Zn₃Mg₃Ca₈ in Amm2 by r2SCAN meta-GGA → avg. distance from Zn to its 12 NNs 3.347 Å
CrZn7Ir in Imm2 by r2SCAN meta-GGA → avg. distance from Zn to its 12 NNs 2.710 Å
Ag₃Zn₂ in C2/m by r2SCAN meta-GGA → avg. distance from Zn to its 12 NNs 2.827 Å
Zn₃Cu₂Au₄ in C2/m by r2SCAN meta-GGA → avg. distance from Zn to its 12 NNs 2.770 Å